formula & symmetry & method & result \\
\hline
hexagonal AlIrMg$_2$ & No. 194 & r2SCAN & elastic constant (C11) 189 GPa; elastic constant (C12) 93.5 GPa; elastic constant (C13) 67.8 GPa; elastic constant (C33) 123 GPa; elastic constant (C44) 45.2 GPa \\
tetragonal Bi$_3$RhBa & No. 107 & r2SCAN+rVV10 & elastic constant (C11) 94.3 GPa; elastic constant (C12) 47.3 GPa; elastic constant (C13) 52.9 GPa; elastic constant (C33) 71.3 GPa; elastic constant (C44) 11.3 GPa; elastic constant (C66) 22.0 GPa \\